Simulation summary

r2SCAN meta-GGA predicts that 4H-Au (P63/mmc) (started as P63/mmc) has a ρ0 × λ (∥ c) of 9.014 10⁻¹⁶ Ω m².
r2SCAN meta-GGA gives tetragonal intermetallic CaMg3Zn (#107) a ρ0 × λ (∥ c) of 10.56 10⁻¹⁶ Ω m².
r2SCAN meta-GGA predicts that tetragonal intermetallic Mo5Ru (#123) (in the Ta5Ru lattice) has a ρ0 × λ (∥ c) of 12.43 10⁻¹⁶ Ω m².
r2SCAN meta-GGA gives YNbGa (P4/nmm) a ρ0 × λ (∥ c) of 77.63 10⁻¹⁶ Ω m².
GGA-PBEsol predicts that AlB2 (P6/mmm) has a ρ0 × λ (∥ c) of 6.727 10⁻¹⁶ Ω m².
GGA-PBEsol gives tetragonal zirconium aluminum selenide (ZrAlSe) (#129) (in the ZrGaSe lattice) (remark: doubtful) a ρ0 × λ (∥ c) of 32.16 10⁻¹⁶ Ω m².
r2SCAN meta-GGA predicts that hexagonal NiCo2SiGe (#187) (at a pressure of 12 GPa) has a ρ0 × λ (∥ c) of 14.23 10⁻¹⁶ Ω m².
GGA-PBEsol predicts that tetragonal intermetallic Ta2AgAl (#139) has a ρ0 × λ (∥ c) of 19.45 10⁻¹⁶ Ω m² and a νH of 0.380.
r2SCAN meta-GGA gives PdCu2Sn2 (P-6m2) a ρ0 × λ (∥ c) of 16.98 10⁻¹⁶ Ω m².
GGA-PBEsol gives tetragonal lanthanum telluride (La5Te) (#123) (in the Y5Te lattice) a ρ0 × λ (∥ c) of 15.28 10⁻¹⁶ Ω m².
r2SCAN meta-GGA predicts that rhombohedral intermetallic Y2Ru3Cu (#166) has a ρ0 × λ (∥ c) of 19.89 10⁻¹⁶ Ω m².
r2SCAN meta-GGA predicts that hexagonal intermetallic BaHfAu2Ga2 (#187) has a ρ0 × λ (∥ c) of 32.35 10⁻¹⁶ Ω m².
r2SCAN meta-GGA predicts that VNb2 (I4/mmm) (on the lattice of VW2) has a ρ0 × λ (∥ c) of 5.022 10⁻¹⁶ Ω m².
r2SCAN meta-GGA predicts that tetragonal calcium iridium aluminum silicide (Ca2Ir2AlSi) (#99) has a ρ0 × λ (∥ c) of 24.39 10⁻¹⁶ Ω m².
r2SCAN meta-GGA gives tetragonal intermetallic LuRuSn (#129) a ρ0 × λ (∥ c) of 25.93 10⁻¹⁶ Ω m².
GGA-PBEsol predicts that SrAg2Si2 (I4/mmm) (on the lattice of SrAg2Zn2) has a ρ0 × λ (∥ c) of 10.93 10⁻¹⁶ Ω m².
r2SCAN meta-GGA gives tetragonal lanthanum ruthenium copper boride (LaRuCuB2) (#119) a ρ0 × λ (∥ c) of 10.55 10⁻¹⁶ Ω m².
r2SCAN meta-GGA predicts that tetragonal intermetallic Hf3ZnAl2 (#123) has a ρ0 × λ (∥ c) of 17.03 10⁻¹⁶ Ω m².
r2SCAN meta-GGA predicts that Sr2AuAl (R3m) (on the lattice of Sr2PdAl) has a ρ0 × λ (∥ c) of 36.08 10⁻¹⁶ Ω m².
r2SCAN meta-GGA predicts that HfNbO4 (I-4m2) (at 8 GPa) has a ρ0 × λ (∥ c) of 68.55 10⁻¹⁶ Ω m².
GGA-PBEsol predicts that hexagonal intermetallic Au5Cu (#189) has a ρ0 × λ (∥ c) of 8.732 10⁻¹⁶ Ω m².
r2SCAN meta-GGA gives rhombohedral lanthanum scandium sulfide (LaScS2) (#160) (in the LaYS2 lattice) a ρ0 × λ (∥ c) of 64.64 10⁻¹⁶ Ω m².
r2SCAN meta-GGA gives tetragonal intermetallic ZrSn (#123) a ρ0 × λ (∥ c) of 18.81 10⁻¹⁶ Ω m².
GGA-PBEsol predicts that InGa2Ge (R-3m) has a ρ0 × λ (∥ c) of 7.116 10⁻¹⁶ Ω m².
GGA-PBEsol gives Au2In2SnSb (P-4m2) a ρ0 × λ (∥ c) of 13.07 10⁻¹⁶ Ω m².
r2SCAN meta-GGA predicts that trigonal Nb4CN (#164) has a ρ0 × λ (∥ c) of 10.19 10⁻¹⁶ Ω m².
r2SCAN meta-GGA gives tetragonal intermetallic MgZr2Rh3 (#123) (in the MgTi2Rh3 lattice) a ρ0 × λ (∥ c) of 11.12 10⁻¹⁶ Ω m².
r2SCAN meta-GGA predicts that TaNi2Al3 (P4/mmm) has a ρ0 × λ (∥ c) of 11.67 10⁻¹⁶ Ω m².
GGA-PBEsol gives tetragonal intermetallic PdPt2Al3 (#123) (in the PdNi2Al3 lattice) a ρ0 × λ (∥ c) of 10.24 10⁻¹⁶ Ω m².
r2SCAN meta-GGA gives Ca3Mg2Al (P4/mmm) a ρ0 × λ (∥ c) of 15.40 10⁻¹⁶ Ω m².
GGA-PBEsol gives tetragonal CaRhGeSi2 (#107) a ρ0 × λ (∥ c) of 15.56 10⁻¹⁶ Ω m².
r2SCAN meta-GGA predicts that tetragonal intermetallic CuPd2In3 (#123) has a ρ0 × λ (∥ c) of 15.25 10⁻¹⁶ Ω m².